Formula	Symmetry	System	Functional	Remark	Result
wurtzite AlN	-	Sc_Al–O_N pair, charge 0, spin 1/2, about C1 symmetry, nucleus: Al with 4 N at 1.87 to 1.91 Å, 3.0 Å from the atom with the most spin	r2SCAN on HSE06 geometries	-	quadrupole coupling eQVzz/h of ²⁷Al -2.22 MHz; net spin on the atom (in its Voronoi cell) 0.061 electrons
zircon-type HfSiO4	-	interstitial nickel (Ni_i) diffusion, path: the lowest for long-range travel along one line, charge +2	r2SCAN	the supercell may bias an open shell's anisotropy; not checked against measurements	lowest principal value of the saddle's elastic dipole less the ground state's orientation average (positive if it expands the crystal) -1.3 eV; middle principal value of the saddle's elastic dipole less the ground state's orientation average (positive if it expands the crystal) 3.4 eV; highest principal value of the saddle's elastic dipole less the ground state's orientation average (positive if it expands the crystal) 6.5 eV
m-HfO2	-	Y_Hf–Lu_Hf pair, charge -1, spin 1/2, about C1 symmetry, nucleus: Hf with 7 O at 2.05 to 2.21 Å, 2.1 Å from the atom with the most spin	DD-PBE0 on HSE06 geometries	this charge is never the stable one; the isotropic part lacks core polarization	isotropic ¹⁷⁷Hf hyperfine coupling a -20.8 MHz; axial ¹⁷⁷Hf hyperfine coupling b (A∥ = a + 2b) -0.78 MHz
reaction Ti(N(CH3)2)3(Cp)* → Ti(CH3NCH2)(N(CH3)2)2(Cp)* + H* on Si-terminated C54-TiSi2(111) precovered with 17.6 Ti per nm²	-	simulation cell of 1.82 nm² in the surface plane	harmonic transition-state theory on optB88-vdW//rev-vdW-DF2	the same calculation in rev-vdW-DF2 missed its lab check on clean surfaces' barriers; the program warned about an electronic state; may be too fast, as any rise to the separated fragments isn't counted	log10 of the reaction probability per collision from the gas (300 °C) 0.0
amorphous SiO2 with 4.1 F per nm²	-	etch step (*O)SiF3 + COF2(g) → *OCOF + SiF4(g) (COF2 breaking the last Si-O back bond; once the site has reacted with 2 HF), at the Si that starts bonded to F at 1.56, F at 1.57, F at 1.57 and O at 1.60 Å, whose 1.60 Å bond breaks, 1.45 nm² cell	r2SCAN+rVV10	not checked against measurements; a better way to the gas may need less; one patch of a glass that a learned potential made; one site of one small amorphous model; the surface is metastable, as it has a lower form	desorption energy of the gaseous product 0.43 eV
diamond cubic Si	Fd-3m, cubic	Cr_i–Ga_Si pair, charge 0, spin 5/2, about C3v symmetry, nucleus: Si with 4 Si at 2.35 to 2.42 Å and 1 Cr at 2.76 Å, 2.76 Å from the atom with the most spin, mean of 3 alike	DD-PBE0 on HSE06 geometries	the isotropic part lacks core polarization	isotropic ²⁹Si hyperfine coupling a 2.20 MHz; axial ²⁹Si hyperfine coupling b (A∥ = a + 2b) -1.46 MHz
corundum (Al2O3)	-	vanadium dopant on an aluminum site, global-minimum configuration found for each charge state	r2SCAN	the supercell may bias an open shell's anisotropy; not checked against measurements	slope of the formation energy with tensile biaxial strain in the (001) plane (charge +1, Fermi level at the valence band top) 5 meV/%; slope of the formation energy with tensile strain under uniaxial stress along [100] (charge +1, Fermi level at the valence band top, minimum over orientations) -13 meV/%; slope of the formation energy with tensile strain under uniaxial stress along [100] (charge +1, Fermi level at the valence band top, maximum over orientations) 21 meV/%
Ru	P63/mmc	W-H pair (W on Ru's site and interstitial H), 96-site supercell, 3.57 Å apart, sharing 2 host neighbours, H beside 6 Ru	r2SCAN	-	shortest H-Ru distance 1.93 Å
hydroxylated monoclinic ZrO2(-111), with 2.3 terminal OH, 2.3 bridging OH and 2.3 H2O per nm²	-	N atom (in C9H24HfN3; bonded to 2 C and Hf; one of 2 alike) of the adsorbed product of the step O-H* + Hf(NEtMe)4 → O-Hf(NEtMe)3* + HNEtMe, coverage 0.75 per nm²	PBEsol ΔSCF on r2SCAN+rVV10 geometries	not checked against measurements; the product may have lower forms	core-level N 1s binding-energy shift (relative to N bonded to 2 C and Hf in gaseous Hf(NEtMe)4) -0.75 eV
the reaction MoI4* → MoI3* + I* on Mo(110) precovered with 10.7 H per nm²	-	1.12 nm² cell	rev-vdW-DF2	this method missed its lab check on clean surfaces' barriers; the barrier may be too high, as the path starts above the reactants' lowest state; any barrier to entering the layer is left out	energy of the transition state relative to the gas-phase reactant -4.91 eV
N on C's site near the interface of nitrided SiO2 on the polar faces of 4H-SiC	-	depth 1.4 Å into 4H-SiC measured from interface 1, the (0001) Si face of 4H-SiC facing nitrided SiO2	TASK	one site in one model; shallow levels aren't counted	stable charge with the Fermi level at the VBM of 4H-SiC 1 e; stable charge with the Fermi level at the CBM of 4H-SiC -1 e
V_As near the interface of coherently strained In0.5Ga0.5As on InP(001)	-	9.6 Å into In0.5Ga0.5As from interface 2, local environment 2 Ga + 2 In	HSE06	one site in one model	net spin moment (charge state +1) 0.00 μB; shortest distance across the vacancy, In-In (charge state +1) 3.05 Å
gaseous Rh(thd)	-	name: (2,2,6,6-tetramethyl-3,5-heptanedionato)rhodium	G0W0@ωB97X-D3(BJ)//ωB97X-D3(BJ)	not checked against measurements; a ground state's spin is unsure; spin-contaminated	binding energy of occupied level 7 (counted from the highest, with levels of like energy grouped) 11.7 eV; binding energy of occupied level 8 (counted from the highest, with levels of like energy grouped) 12.6 eV; binding energy of occupied level 9 (counted from the highest, with levels of like energy grouped) 12.7 eV; binding energy of occupied level 10 (counted from the highest, with levels of like energy grouped) 12.9 eV; binding energy of occupied level 11 (counted from the highest, with levels of like energy grouped) 13.0 eV; binding energy of occupied level 12 (counted from the highest, with levels of like energy grouped) 13.1 eV